r2SCAN+rVV10 gives a single Cu atom adsorbed on a pseudomorphic Ni bilayer on Co(0001) (remark: not checked against measurements; the added element's arrangement is assumed) an adatom migration barrier for hopping in the most favourable direction of 0.084 eV.

rev-vdW-DF2//r2SCAN+rVV10 gives the reaction H2S(g) → SH* + H* (dissociative adsorption) at the two atoms of one dimer (bare As and bare As) on clean (001) surface of GaAs in the β2(2×4) structure (dimer of the uppermost layer, lateral cell area of 2.55 nm²) (remark: not checked against measurements; the adsorbed state is at another site) an E_ads of the unreacted molecule (negative = bound) of -0.66 eV.

r2SCAN gives polar orthorhombic (Pca21) Hf0.5Zr0.5O2 with La on 6.25% of the cation sites and compensating vacancies on 1.56% of the O sites (clamped to the polar phase's (001) plane at +1% biaxial strain, in its own lowest orientation, one quasi-random Hf15Zr15La2O63 cell) (remark: not checked against measurements) a smallest pseudocubic lattice constant of 5.059 Å, an intermediate-length cell edge in the pseudocubic setting of 5.128 Å and a longest pseudocubic lattice constant of 5.351 Å.

LAK on r2SCAN geometries predicts that InGaZnO4 (space group R3m) with 6.25% Ta substitution on the In sublattice (7.7×10²⁰ cm⁻³) (crystalline, separate Ga and Zn layers, periodic dopants (q = 0), undoped r2SCAN cell, w/o SOC) (remark: not checked against measurements) has an EF − EC (rigid-band approximation, undoped host at the same electron concentration) of 1.387 eV and a DOS at the Fermi level in the rigid-band approximation (undoped host, same electron density) of 2.2e+21 per eV per cm³.

HSE06 on r2SCAN+rVV10 geometries predicts that C on the O sublattice at the 180° domain boundary on (010) in polar orthorhombic Hf0.5Zr0.5O2 (Pca2_1, No. 29) (with the tetragonal pattern reversed and the polar layers in register, which is locally Pbca, cations ordered in planes that alternate along c, charge -2, defect at (0.25, 0.75, 0.25) of the non-polar parent's cell, 3-fold O site, one defect per 53 Å² of wall) (remark: not checked against measurements; uncorrected for its images' field, which can attract the wall) has a defect binding energy at the domain wall, where positive values favour binding of 0.005 eV and an unsigned energy difference of the defect between the two domains of 0.001 eV.

r2SCAN gives an O atom (bonded to 3 Ga; 2.49 Å from the defect) at an O vacancy holding one H (charge +1; as H on metal; the missing O was bonded to 3 Ga; nearest metals Ga at 1.8 Å, Ga at 1.8 Å, Ga at 2.6 Å, Ga at 3.1 Å and Ga at 3.4 Å) in glassy Ga2O3 (remark: such values missed their lab check; a learned potential made the glass) a ¹⁷O quadrupolar coupling constant C_Q of 5.63 MHz and a quadrupolar asymmetry of 0.17.

HSE06-D3(BJ)//r2SCAN+rVV10 predicts that the reaction SiH3Cl(g) → SiH3* + Cl* (dissociative adsorption; SiH3 goes to the Si rest atom and Cl to the Si adatom) at an adatom and the nearest rest atom (bare Si and bare Si) on clean Si(111)-2×2 with adatoms (1.54 nm² cell) (remark: r2SCAN+rVV10 missed its lab check on barriers) has an energy barrier relative to the adsorbed reactants of 0.08 eV, a transition-state energy relative to the separated reactants of -0.40 eV, a ΔE‡_rev of 1.95 eV and an effective activation barrier E_eff (maximum height of any state above any preceding state) of 0.08 eV.

HSE06-D3(BJ)//r2SCAN+rVV10 gives MoCl5 adsorbed on a full inhibitor layer of ethanol (bound by EtOH + OH* → C2H5O* + H2O; 3.4 per nm²) on amorphous SiO2 with 4.1×10¹⁴ OH/cm² (simulation cell cross-section 1.45 nm²) (remark: not checked against measurements; one patch of a glass that a learned potential made; the slab has a lower form) an energy of molecular adsorption, with negative values meaning bound of -0.81 eV.

HISS predicts that the O-site F dopant in amorphous InGaZnO (In/Ga/Zn = 2/1/2) (O site with Zn–O = 1.97 Å and In–O = 2.04, 2.09 Å before defect formation) (remark: a learned potential made the glass; not checked against measurements; one site in one model) has a reaction energy for filling the oxygen vacancy with ½F2 (charge state 0 → +1, Fermi level at the CBM, negative if favorable) of -5.01 eV and a reaction energy for filling the oxygen vacancy with ½F2 (charge state +2 → +1, Fermi level at the CBM, negative if favorable) of -5.88 eV.

rev-vdW-DF2//r2SCAN+rVV10 predicts that the reaction NMe2* → MeN=CH2* + H* (ligand's decomposition on a metal; following HNMe2 → NMe2* + H) on clean Mo(110) (periodic surface cell, 1.12 nm²) has an activation energy Ea of 0.59 eV and a backward reaction barrier of 1.00 eV.

DD-r2SCAN gives Mn on Si's site in Si2N2O (Cmc21) (in its lowest form at each charge) (remark: the supercell may bias an open shell's anisotropy; not checked against measurements) a strain derivative of the formation energy in charge state 0 under tensile biaxial strain in the (001) plane of -85 meV/% and a slope of defect formation energy vs. axial tensile strain, uniaxial stress in the [100] direction, q = 0 of -66 meV/%.

rev-vdW-DF2 predicts that the band of the rock of CH3 bonded to N (mixed with the antisymmetric N-C stretch of CH3 bonded to N; the 3rd highest in wavenumber of 3 such; one mode per cell) at the reacting site after the step Ge-H* + SiMe3(NMe2) → Ge-NMe2* + SiHMe3 on H-passivated Ge(100)-2×1 surface made up of H–Ge–Ge–H dimers (supercell cross-section 1.3 nm²) (remark: the product may have lower forms) has a band position (harmonic approximation) of 1036 1/cm.

CCSD(T)//ωB97X-D3(BJ) gives the gas-phase oxidative addition CuI + HCl → CuHClI (remark: the same calculation in ωB97M-V missed its lab check on transition metals' reaction enthalpies; a large T1 diagnostic; a species has a lower, rearranged form; the path may end in a higher isomer of the product; a species is a high-lying triplet, not what would really form) a ΔH of reaction at 298 K of 163.7 kJ mol⁻¹.

PBEsol gives polar orthorhombic (Pca21) HfO2 with Mg on 3.12% of the cation sites and compensating vacancies on 1.56% of the O sites (ε = -2% (biaxial), (001) film, Hf31MgO63 SQS supercell, uniform P reversal along the tetragonal-mediated path) (remark: the same calculation in r2SCAN+rVV10 missed its lab check; real films switch at far lower fields) a theoretical intrinsic coercivity from the steepest slope of the polarization-reversal path, forward of 15.3 MV/cm and an intrinsic coercive field from the maximum slope of the switching path, backward of 13.6 MV/cm.

HSE06 gives Re replacing Zr in m-ZrO2 (total magnetic moment 2 μB for q = -1 and 1 μB for q = -2, metastable configuration at q = -1) (remark: one charge is never the lowest (negative U); the spin is unsure; such barriers missed their lab check, and real ones can be far lower) a classical barrier for electron capture at charge state -1 (configuration-coordinate diagram) of 0.05 eV and a non-radiative electron-capture barrier by Marcus theory, starting from charge state -1 of 0.05 eV.

LAK ΔSCF on r2SCAN geometries predicts that an O atom (neighbours In at 2.16 Å (which has 6 O), In at 2.17 Å (6 O), In at 2.25 Å (5 O), In at 2.45 Å (6 O)) in amorphous In-Ga-Zn-O (In:Ga:Zn = 4:1:1) (melt-quench model no. 3, without defects) (remark: not checked against measurements; a learned potential made the glass) has an O 1s core-level binding energy shift relative to the O average in the defect-free film of -0.17 eV.